Calculated properties

Q: What does ωB97M-V//ωB97X-D3(BJ) give for gaseous Ru(CO)(tBu-dad) (name: carbonyl(1,4-di-tert-butyl-1,4-diazabutadiene)ruthenium) (remark: not checked against measurements)?
A: The vertical detachment energy of the anion is 1.44 eV.